Cu2ZnGeSe3Te (Cm), on the lattice of Cu2ZnSnSe3Te
functional: DFT-r2SCAN
DOS within ~0.2 eV of EF: 0.062 states/eV per atom

A15 SnNb3 (Pm-3n), +0.8% axial strain in the [001] direction
functional: HISS
DOS within ~0.2 eV of EF: 0.924 states/eV per atom
ΔE vs. the undeformed cell: -2.928 meV atom⁻¹
uniaxial stress (+ tensile, − compressive): -0.775 GPa

MoNb2TiO6 (R3)
functional: DFT-PBEsol
DOS within ~0.2 eV of EF: 0.411 states/eV per atom
spin polarization ratio near the Fermi energy: 8.24 %
max. atomic spin moment ms: 0.699 μ_B

Cu3Co4Ti (I4/mmm), pressurized to 9 GPa
functional: DFT-r2SCAN
remark: doubtful
DOS within ~0.2 eV of EF: 0.501 states/eV per atom
spin polarization ratio near the Fermi energy: -44.67 %
max. atomic spin moment ms: 1.628 μ_B

Ba2Zn2GeSn (P-6m2), [0001] axis strained by +3%, remaining dimensions unchanged
functional: DFT-PBEsol
DOS within ~0.2 eV of EF: 0.343 states/eV per atom
uniaxial stress (+ tensile, − compressive): 1.893 GPa

PtRh2Sc3 (P4/mmm), biaxially strained by -3% in the (001) plane, cell otherwise fixed
functional: DFT-HSE06
remark: doubtful: the k-mesh, or the interpolation on it, may be too coarse
DOS within ~0.2 eV of EF: 0.358 states/eV per atom
ΔE vs. the undeformed cell: 37.32 meV atom⁻¹
average in-plane normal stress (+ tensile, − compressive): -12.48 GPa

Al3NiAg2Mo2 (P4mm)
functional: DFT (LDA)
DOS within ~0.2 eV of EF: 0.908 states/eV per atom
spin polarization ratio near the Fermi energy: -4.91 %
max. atomic spin moment ms: 0.255 μ_B

SnNi2Sb (P-6m2), biaxially strained by +2.25% in the (11-20) plane, cell otherwise fixed
functional: DFT-r2SCAN
DOS within ~0.2 eV of EF: 0.510 states/eV per atom
⟨vF⟩: 6.369 10⁵ m/s
ΔE vs. the undeformed cell: 13.95 meV atom⁻¹
average in-plane normal stress (+ tensile, − compressive): 5.643 GPa